Calculated properties

Q: What does hybrid DFT (HSE06) give for a neutral Mg_Zn center in Mg₂ScZn (P4mm, tetragonal) (32-atom cell, from the pure elements) (remark: doubtful: it includes the strain energy of another functional's geometry)?
A: The formation enthalpy is 0.65 eV.

Q: What does DFT (PBEsol) give for a neutral Au vacancy (site 2 of 5) in Au12AgZn3 (P4/mmm) (32-atom cell, from the pure elements)?
A: The formation enthalpy is 0.59 eV.

Task: estimate the HSE06+D3(BJ) result for a neutral Se vacancy (site 2 of 4) in TaPt3Se8 (P-3m1) (36-atom cell, from the pure elements) (remark: doubtful: it includes the strain energy of another functional's geometry).
Answer: formation enthalpy 2.45 eV

Q: What does DFT-LDA give for a neutral Al-on-Ti antisite in TiAl7 (Fm-3m) (32-atom cell, Al-rich) (remark: doubtful: it includes the strain energy of another functional's geometry)?
A: The formation enthalpy is 0.10 eV.